1. GaSb, sheet: PBE (remark: without LO-TO splitting) highest-frequency Γ mode without LO–TO splitting 246 cm^-1